1. tBuCOOH adsorbed on Ru(0001), with a full layer of H in fcc hollows, coverage 0.99 per nm², intact: r2SCAN+rVV10 nearest nonbonded approach of adsorbate O to surface Ru 3.27 Å